{"formula": "hydroxylated (0001) surface of α-Al2O3 at a bridging OH coverage of 15.3 nm⁻²", "case": "band of the bend of OH bonded to two Al and Zn (mixed with the bend of OH bonded to two Al; the highest in wavenumber of 3 such; one mode per cell) at the reacting site after the step O-SiMe3* + ZnEt2 → O-ZnEt* + SiMe3Et (earlier: SiMe3(NMe2) binds at O-H and loses NMe2 as HNMe2), cell covering 1.4 square nanometres", "xc": "DFT-PBEsol", "remark": "not checked against measurements; another conformer than in r2SCAN+rVV10; the product may have lower forms; rough, from few k-points", "absolute IR intensity A per cell (E ∥ surface, both directions summed) [km/mol]": 380}
{"formula": "amorphous InGaZnO4 with 6.9 OH per nm²", "case": "band of the bend of OH bonded to Mo (mixed with the torsion of OH bonded to Mo; one mode per cell) at the reacting site after the step O-MoO2Cl* + H2O → O-MoO2(OH)* + HCl (earlier: MoO2Cl2 binds at O-H and loses Cl as HCl), 1.2 nm² cell", "xc": "DFT-PBEsol", "remark": "not checked against measurements; one small patch, and a learned potential made the glass; the product may have lower forms; rough, from few k-points", "absolute IR intensity A per cell (E ∥ surface, both directions summed) [km/mol]": 81}
{"formula": "alpha-cristobalite SiO2 (101) surface carrying 4.9 × 10¹⁴ single silanols/cm²", "case": "band of the C-C stretch of CH bonded to two C and Hf (the lower in wavenumber of 2 such; 2 modes per cell) at the reacting site after the step O-H* + HfCp2Cl2 → O-Hf(C5H5)2Cl* + HCl, cell covering 1.6 square nanometres", "xc": "rev-vdW-DF2", "remark": "not checked against measurements; the product may have lower forms", "per-cell infrared absorption intensity for light polarized normal to the surface [km/mol]": 1.6}
{"formula": "β-Si3N4(0001) with surface densities of 6.0 nm⁻² for NH2 and 6.0 nm⁻² for NH", "case": "band of the scissor of NH2 bonded to Hf (mixed with the scissor of NH2 bonded to Hf and Si; 2 modes per cell) at the reacting site after the step N-HfCl(NH2)2* + NH3 → N-Hf(NH2)3* + HCl (earlier: HfCl4 binds at N-H and loses Cl as HCl, then NH3 replaces the grafted group's Cl with NH2, releasing HCl (twice)), cell covering 1.5 square nanometres", "xc": "r2SCAN+rVV10", "remark": "not checked against measurements; the product may have lower forms", "per-cell infrared absorption intensity for light polarized normal to the surface [km/mol]": 4.9}
{"formula": "Mo(110) covered by half a monolayer of O in 3-fold hollow sites with (2×1) periodicity", "case": "band of the N-H stretch of NH bonded to two Mo and N (one mode per cell) at the reacting site after the step N2H4 → NHNH2* + H* (N2H4 dissociates at a bond to H), cell covering 1.1 square nanometres", "xc": "rev-vdW-DF2", "remark": "not checked against measurements; the product may have lower forms", "per-cell infrared absorption intensity for light polarized normal to the surface [km/mol]": 1.4}
{"formula": "clean 2×1-reconstructed Si(001) surface", "case": "band of the P-H stretch of PH2 bonded to Si (2 modes per cell) at the reacting site after the step PH3(g) → PH2* + H* (at the two atoms of one dimer (bare Si and bare C)), cell covering 2.4 square nanometres", "xc": "rev-vdW-DF2", "remark": "not checked against measurements; the product may have lower forms", "per-cell infrared absorption intensity for light polarized normal to the surface [km/mol]": 3.4}
{"formula": "(0001)-oriented SiC (4H polytype) with one OH bonded to each uppermost silicon atom", "case": "band of the bend of OH bonded to Si (the lower in wavenumber of 2 such; 10 modes per cell) at the reacting site before the step O-H* + HfCl4 → O-HfCl3* + HCl, cell covering 1.0 square nanometres", "xc": "r2SCAN+rVV10", "remark": "not checked against measurements; an idealized termination", "per-cell infrared absorption intensity for light polarized normal to the surface [km/mol]": 5.2}
{"formula": "AlN(10-10) with NH2 and H coadsorbed one per site on all first-layer Al and N atoms respectively", "case": "band of the Hf-N stretch of N bonded to two C and Hf (mixed with the rock of CH3 bonded to N; rock of CH3 bonded to C; one mode per cell) at the reacting site after the step N-H* + Hf(NEtMe)4 → N-Hf(NEtMe)3* + HNEtMe, cell covering 0.9 square nanometres", "xc": "DFT-PBEsol", "remark": "not checked against measurements; the product may have lower forms", "per-cell infrared absorption intensity for light polarized normal to the surface [km/mol]": 4.5}
{"formula": "adsorbate-free Ru(0001)", "case": "band of the skeletal bend at C bonded to O and W (mixed with the skeletal bend at W bonded to four C and four Ru; the higher in wavenumber of 2 such; 2 modes per cell) at the reacting site after the step W(CO)5* → W(CO)4* + CO* (earlier: W(CO)6 dissociates at its bond to CO), cell covering 1.0 square nanometres", "xc": "rev-vdW-DF2", "remark": "not checked against measurements; the product may have lower forms", "per-cell infrared absorption intensity for light polarized normal to the surface [km/mol]": 2.2}
{"formula": "hydroxylated (111) facet of bixbyite-structured Y2O3 with 3.1 bridged OH groups/nm²", "case": "band of the Si-O stretch of O bonded to Si and two Y (one mode per cell) at the reacting site after the step O-H* + SiMe3(NMe2) → O-SiMe3* + HNMe2, cell covering 1.9 square nanometres", "xc": "DFT-PBEsol", "remark": "not checked against measurements; the product may have lower forms; rough, from few k-points", "absolute IR intensity A per cell (E ∥ surface, both directions summed) [km/mol]": 130}
{"formula": "hydroxylated (-111) surface of monoclinic HfO2 with 2.3 terminal OH/nm² and 2.3 bridging OH/nm²", "case": "band of the bend of OH bonded to two Hf (the lower in wavenumber of 2 such; 2 modes per cell) at the reacting site before the step O-H* + MoF6 → O-MoF5* + HF, cell covering 1.3 square nanometres", "xc": "r2SCAN+rVV10", "remark": "not checked against measurements; other bonds also changed, which the equation doesn't show", "per-cell infrared absorption intensity for light polarized normal to the surface [km/mol]": 60}
{"formula": "adsorbate-free W(110)", "case": "band of the rock of CH3 bonded to Si and W (mixed with the rock of CH3 bonded to Si; the higher in wavenumber of 2 such; one mode per cell) at the reacting site after the step SiMe3(NMe2) → SiMe3* + NMe2*, cell covering 1.1 square nanometres", "xc": "rev-vdW-DF2", "remark": "not checked against measurements; the product may have lower forms", "per-cell infrared absorption intensity for light polarized normal to the surface [km/mol]": 20}